Calculated properties

HSE06 run on CaNaO6TaTi [P21, No. 4] finished: calculated band gap = 4.30 eV
r²SCAN run on TiCo6Ge6 [P6/mmm] finished: energy of formation = -0.14 eV per atom
r2SCAN+rVV10 run on Pd4Pt4Sn intermetallic [I4/mmm, No. 139] finished: bulk modulus = 227 GPa
Meep, on r2SCAN with the gap of HSE06 run on double perovskite Ca2FeIrO6 finished: wire-grid extinction ratio at 365 nm = 11.7 dB, wire-grid transmittance at 365 nm = 72 %
r²SCAN run on BiZn2VO6 (bismuth zinc vanadium oxide) [P-1, No. 2] finished: shear modulus = 34 GPa, Young's modulus = 89 GPa
PBEsol run on YCu2Ge2 [I4/mmm], (112) surface finished: work function = 4.39 eV
r2SCAN+rVV10 run on AgHg2GaS4 (silver mercury gallium sulfide) [Pmn21, No. 31], (120)-oriented surface finished: ionization potential = 6.00 eV
r²SCAN run on CdInPSe [R3m] finished: lattice thermal conductivity along a at 300 K by the Boltzmann equation in r2SCAN = 10.99 W/(m K), lattice thermal conductivity along b at 300 K by the Boltzmann equation in r2SCAN = 10.99 W/(m K), lattice thermal conductivity along c at 300 K by the Boltzmann equation in r2SCAN = 9.68 W/(m K), free path beyond which half of the heat is carried at 300 K by the Boltzmann equation in r2SCAN = 160.1 nm, mean lattice thermal conductivity with one isotope of each element at 300 K by the Boltzmann equation in r2SCAN = 10.73 W/(m K), share of the heat-carrying phonons' scattering that is by four-phonon collisions at 300 K by the Boltzmann equation in r2SCAN = 20.0 %
r²SCAN run on orthorhombic barium metaniobate [C2221, No. 20] finished: energy of formation = -3.11 eV per atom
r²SCAN run on Zn3In2Te6 (zinc indium telluride) [R3, No. 146] finished: lattice thermal conductivity along a at 300 K by the Boltzmann equation in r2SCAN = 3.07 W/(m K), lattice thermal conductivity along b at 300 K by the Boltzmann equation in r2SCAN = 3.07 W/(m K), lattice thermal conductivity along c at 300 K by the Boltzmann equation in r2SCAN = 3.04 W/(m K), free path beyond which half of the heat is carried at 300 K by the Boltzmann equation in r2SCAN = 92.5 nm, mean lattice thermal conductivity with one isotope of each element at 300 K by the Boltzmann equation in r2SCAN = 3.09 W/(m K), share of the heat-carrying phonons' scattering that is by four-phonon collisions at 300 K by the Boltzmann equation in r2SCAN = 8.8 %
PBE0 run on As2CaO6 [P-31m, No. 162] finished: static permittivity = 9.4
r2SCAN+rVV10 run on Sc2BiAs (scandium bismuth arsenide) [R-3m, No. 166] finished: density = 6.65 g/cm³, energy above competing phases = 27 meV/atom, cohesive energy = 4.72 eV/atom, states at Fermi level = 0.19 per eV per atom